Co–W pair (neutral atoms, isolated), lowest electronic state found, relative to the separate atoms by scalar-relativistic LDA (remark: not checked against measurements) => interaction energy (0.3 Å apart) 10854.8 eV, interaction energy (0.35 Å apart) 7165.9 eV, interaction energy (0.4 Å apart) 4828.2 eV, interaction energy (0.45 Å apart) 3356.2 eV, interaction energy (0.5 Å apart) 2399.3 eV, interaction energy (0.6 Å apart) 1283.3 eV
an isolated pair of neutral Sc and Y atoms, lowest electronic state found, relative to the separate atoms by scalar-relativistic Hartree-Fock (remark: not checked against measurements) => interaction energy (1.2 Å apart) 61.86 eV, interaction energy (1.3 Å apart) 42.68 eV, interaction energy (1.4 Å apart) 29.78 eV, interaction energy (1.5 Å apart) 20.81 eV, interaction energy (1.6 Å apart) 14.56 eV, interaction energy (1.8 Å apart) 7.485 eV
B–Re pair (neutral atoms, isolated), lowest electronic state found, relative to the separate atoms by scalar-relativistic r2SCAN (remark: not checked against measurements; lacks spin-orbit coupling, which matters here) => interaction energy (0.7 Å apart) 188.9 eV, interaction energy (0.8 Å apart) 111.1 eV, interaction energy (0.9 Å apart) 65.99 eV, interaction energy (1 Å apart) 39.06 eV, interaction energy (1.1 Å apart) 22.26 eV, interaction energy (1.2 Å apart) 11.67 eV
Zn–Ga pair (neutral atoms, isolated), lowest electronic state found, relative to the separate atoms by scalar-relativistic Hartree-Fock (remark: not checked against measurements) => interaction energy (1.2 Å apart) 39.70 eV, interaction energy (1.3 Å apart) 25.86 eV, interaction energy (1.4 Å apart) 17.25 eV, interaction energy (1.5 Å apart) 11.74 eV, interaction energy (1.6 Å apart) 8.149 eV, interaction energy (1.8 Å apart) 4.198 eV
Pd–Os pair (neutral atoms, isolated), lowest electronic state found, relative to the separate atoms by scalar-relativistic ωB97M-V (remark: not checked against measurements) => interaction energy (0.4 Å apart) 7846.7 eV, interaction energy (0.45 Å apart) 5426.9 eV, interaction energy (0.5 Å apart) 3847.4 eV, interaction energy (0.6 Å apart) 2086.3 eV, interaction energy (0.7 Å apart) 1195.0 eV, interaction energy (0.8 Å apart) 694.9 eV
Te–Xe pair (neutral atoms, isolated), lowest electronic state found, relative to the separate atoms by scalar-relativistic MP2 (remark: not checked against measurements) => interaction energy (3.75 Å apart) -0.004 eV
an isolated pair of neutral Sb and Pt atoms, lowest electronic state found, relative to the separate atoms by scalar-relativistic ωB97M-V (remark: not checked against measurements) => interaction energy (0.9 Å apart) 506.6 eV, interaction energy (1 Å apart) 321.1 eV, interaction energy (1.1 Å apart) 206.3 eV
Cr–Br pair (neutral atoms, isolated), lowest electronic state found, relative to the separate atoms by scalar-relativistic MP2 (remark: not checked against measurements) => interaction energy (1.6 Å apart) 5.774 eV, interaction energy (1.8 Å apart) -0.070 eV, interaction energy (2 Å apart) -2.293 eV
C–Sb pair (neutral atoms, isolated), lowest electronic state found, relative to the separate atoms by scalar-relativistic MP2 (remark: not checked against measurements) => interaction energy (1.8 Å apart) -2.404 eV
isolated system of two neutral lithium atoms, lowest electronic state found, relative to the separate atoms by scalar-relativistic MP2 (remark: not checked against measurements) => interaction energy (0.05 Å apart) 2025.1 eV, interaction energy (0.07 Å apart) 1318.4 eV, interaction energy (0.1 Å apart) 812.9 eV, interaction energy (0.125 Å apart) 591.6 eV, interaction energy (0.15 Å apart) 452.4 eV, interaction energy (0.2 Å apart) 291.8 eV
S–Ca pair (neutral atoms, isolated), lowest electronic state found, relative to the separate atoms by scalar-relativistic ωB97M-V (remark: not checked against measurements) => interaction energy (0.15 Å apart) 11148.5 eV, interaction energy (0.2 Å apart) 6396.9 eV, interaction energy (0.25 Å apart) 4074.1 eV, interaction energy (0.3 Å apart) 2805.1 eV, interaction energy (0.35 Å apart) 1931.4 eV, interaction energy (0.4 Å apart) 1365.5 eV
B–Mg pair (neutral atoms, isolated), lowest electronic state found, relative to the separate atoms by scalar-relativistic MP2 (remark: not checked against measurements) => interaction energy (2.2 Å apart) -0.214 eV